Computed values

formula & symmetry & case & method & remark & electron-phonon resistivity at 300 K [μΩ·cm] & measured \\
\hline
Y4Al2O & I4/mmm, no. 139 & lattice parameters set to Y4In2O values & PBEsol & doubtful & 120 & - \\
312 MAX phase Ti3C2Ge & - & ε_biax = +1.6% in the (0001) plane, all other strains zero & r2SCAN & - & 19 & unstrained Ti3C2Ge (312 MAX phase, P63/mmc): resistivity = 28 μΩ cm (300 K) \\
Ti2MoAlC2 & P3m1, no. 156 & - & r2SCAN & - & 45 & - \\
Au3Cu & Pmm2, no. 25 & - & r2SCAN & - & 5 & Au3Cu (disordered fcc (A1), Fm-3m): resistivity = 2.3 μΩ cm (298 K, phonon part only, residual resistivity subtracted) \\